Calculated properties

With r²SCAN ΔSCF on r²SCAN+rVV10 geometries, we obtain for a surface Mg atom (bonded to 5 O, and to Cl of the adsorbate; 0.1 Å above the adsorbate-free surface's top heavy atom; one of 4 alike) beside intact adsorbed ZrCl4 on bare, unpassivated (100) MgO (surface coverage 0.71 nm⁻²) (remark: its lab check passed, but had no case like this; a bond of the surface opens) a core-level Mg 2p3/2 binding-energy shift (relative to the substrate's own line) of 0.91 eV, an initial-state part of the Mg 2p3/2 shift (relative to the substrate's own line) of 0.77 eV and a final-state (screening) part of the Mg 2p3/2 shift (relative to the substrate's own line) of 0.14 eV.